Calculated properties

| formula | system | functional | remark | ΔE_ads before reaction (negative if bound) [eV] | reaction energy with the separated reactants as the zero of energy, to the product [eV] |
|---|---|---|---|---|---|
| H-precovered 4H-SiC(0001) surface with bilayer steps, bare only where the reaction needs open sites | reaction SiHCl3(g) → SiCl3* + H* (dissociative adsorption; SiCl3 goes to the Si atom and H to the C atom) at an atom of a step's edge and a top atom bonded to it (bare C and bare Si), 2.62 nm² cell | r2SCAN+rVV10 | not checked against measurements | -0.63 | -2.89 |